According to r2SCAN, Al (Fm-3m) (in shear on (111) along [11-2], other stresses relaxed) (remark: past the first instability in r2SCAN) has a volume change (at 17.5% shear strain) of 1.5 %, a volume change (at 19% shear strain) of 1.7 %, a volume change (at 21% shear strain) of 1.9 % and a volume change (at 24.5% shear strain) of 2.3 %.

At the RPBE on rescaled rev-vdW-DF2 geometries level, the Al/Ir-terminated (110) face of IrAl with one sulfur atom substituted at a top-layer aluminum site (structural relaxation displaces sulfur from the site) (remark: the same calculation in rev-vdW-DF2 missed its lab check on pure metals) shows a substitution energy (S taken from gaseous H2S minus H2, Al returned to solid Al) of 1.61 eV and a segregation energy (from the like site 4.4 Å deep, negative if this site is favored) of -3.04 eV.

According to optB88-vdW//r2SCAN+rVV10, the reaction O-H* + MoCl5 → O-MoCl4* + HCl at a full inhibitor layer of butylphosphonic acid (bound by BuPO3H2 + OH* → PC4H10O3* + H2O; 3.4 per nm²), less one molecule per cell, on amorphous SiO2 with 4.1 OH per nm² (1.45 nm² cell) (remark: not checked against measurements; one patch of a glass that a learned potential made; the slab has a lower form) has a reaction energy (from the separated reactants to the adsorbed products) of -1.12 eV.

At the LAK on r2SCAN geometries level, a Zn atom (bonded to 5 O; 2.63 Å from the defect) at interstitial H (charge -1; as H on metal; nearest metals Zn at 1.6 Å, Zn at 1.7 Å, Zn at 2.4 Å, Zn at 2.6 Å and Zn at 3.1 Å) in amorphous In-Zn mixed oxide with a molar In-to-Zn ratio of 1:5 (remark: such values missed their lab check; a learned potential made the glass; usually not the lowest form at this charge) shows a quadrupole coupling C_Q of ⁶⁷Zn of 26.2 MHz.

At the RPBE//rev-vdW-DF2 level, atomic Cl adsorbed on Si-terminated C54-TiSi2(111) (remark: the same calculation in rev-vdW-DF2 missed its lab check on binding energies) shows a harmonic free energy of adsorption at 10 Pa (200 °C) of -1.89 eV, a harmonic free energy of adsorption at 10 Pa (300 °C) of -1.69 eV and a harmonic free energy of adsorption at 10 Pa (400 °C) of -1.49 eV.

At the r2SCAN on HSE06 geometries level, the P_{Al} defect in wurtzite AlN (charge -3, spin 1/2, about C1 symmetry, nucleus: Al with 4 N at 1.86 to 1.92 Å and 1 P at 2.55 Å, 2.55 Å from the atom with the most spin) (remark: this charge is never the stable one) shows a quadrupole coupling eQVzz/h of ²⁷Al of -3.98 MHz and a net spin on the atom (in its Voronoi cell) of 0.017 electrons.

At the LAK on r2SCAN geometries level, an O atom (bonded to 1 In, 1 Ga and 1 Zn; 3.05 Å from the defect) at an O vacancy (charge 0; the missing O was bonded to 1 In and 2 Ga; nearest metals Ga at 1.6 Å, Ga at 1.6 Å, In at 2.1 Å, Zn at 3.2 Å and In at 3.2 Å) in amorphous 2:1:1 indium-gallium-zinc oxide (remark: such values missed their lab check; a learned potential made the glass) shows a quadrupole coupling C_Q of ¹⁷O of 5.34 MHz.

At the HSE06 ΔSCF on r2SCAN+rVV10 geometries level, a C atom (in C3H9Si; bonded to 3 H and Si; one of 3 alike) of the adsorbed product of the step SiMe3(NMe2) → SiMe3* + NMe2* on beta-Ga₂O₃ (010) (clean surface) (coverage 0.73 × 10¹⁴ cm⁻²) (remark: not checked against measurements; the surface is metastable, as it has a lower form; the product may have lower forms) shows a core-level C 1s binding-energy shift (relative to C bonded to 3 H and Si in gaseous SiMe3(NMe2)) of 0.25 eV.

At the RPBE ΔSCF on r2SCAN+rVV10 geometries level, a Hf atom (bonded to 4 N, and to O of the surface) of intact adsorbed Hf(NMe2)4 on Ru(0001) with a quarter monolayer of atomic oxygen adsorbed at hcp hollows in a (2×2) arrangement (coverage 0.99 × 10¹⁴ cm⁻²) (remark: not checked against measurements; less sure for a transition metal in a compound) shows a core-level Hf 4f7/2 binding-energy shift (relative to Hf bonded to 4 N in gaseous Hf(NMe2)4, after adding the adsorbate-free surface's work function) of 0.21 eV.

At the r2SCAN+rVV10 level, the band of the antisymmetric Si-H stretch of SiH3 bonded to O (2 modes per cell) at the reacting site after the step O-H* + SiH3(NSi2H6) → O-SiH3* + disilazane on hydroxylated α-Al₂O₃(0001) surface with 15.3 bridging OH groups per nm² (1.4 nm² per periodic cell) (remark: such values missed their lab check in r2SCAN+rVV10; the product may have lower forms) shows a harmonic wavenumber of the band's lowest mode of 2165 cm-1 and a harmonic wavenumber of the band's highest mode of 2186 cm-1.

At the RPBE//rev-vdW-DF2 level, the reaction IrO(Cp)* → Ir(Cp)* + O* on Ir(211) shows an activation barrier from the adsorbed reactant of 0.40 eV.

According to binary-encounter-Bethe (BEB) theory on Hartree-Fock orbitals with an ωB97M-V threshold, gaseous InEt2(hmds) (name: (bis(trimethylsilyl)amido)diethylindium (INCA-1)) (remark: not checked against measurements) has a peak total electron-impact ionization cross section of 40.3 Å² and an electron energy at the peak of the ionization cross section of 74 eV.